First-principles data

Crystal; Space group; Theory; Formation energy [eV per atom]; experiment
TcMnAs; Pnma; r2SCAN meta-GGA; -0.24; -
epsilon-TiO; -; r2SCAN meta-GGA; -2.80; TiO (phase not stated): formation enthalpy = -543 kJ/mol, or -2.81 eV/atom (298 K)